At the DFT-r2SCAN level, tetragonal PtCu2Au5(112) surface [P4/mmm] shows a work function of 5.18 eV.